Calculated properties

[harmonic phonons in HSE06 (as a correction to r2SCAN's)] Ge1 O28 Si7 Y8 (space group #8): lowest HSE06 optical phonon frequency at Γ (negative if imaginary) = 55 cm-1, HSE06 highest zone-center phonon frequency without the non-analytical correction = 1107 cm-1, lowest phonon frequency at cell-doubling wavevectors (HSE06, negative if imaginary) = 56 cm-1, minimum phonon frequency ω_min from the HSE06 hybrid functional (negative if imaginary, otherwise 0) = 0 cm-1, phonon ω_max (HSE06) = 1141 cm-1, ⟨ωph⟩ (HSE06) = 444 cm-1
[harmonic phonons in HSE06 (as a correction to r2SCAN's)] Ga1 K2 Na1 P2 (space group #72): lowest HSE06 optical phonon frequency at Γ (negative if imaginary) = 80 cm-1, HSE06 highest zone-center phonon frequency without the non-analytical correction = 292 cm-1, lowest phonon frequency at cell-doubling wavevectors (HSE06, negative if imaginary) = 39 cm-1, minimum phonon frequency ω_min from the HSE06 hybrid functional (negative if imaginary, otherwise 0) = 0 cm-1, phonon ω_max (HSE06) = 320 cm-1, ⟨ωph⟩ (HSE06) = 165 cm-1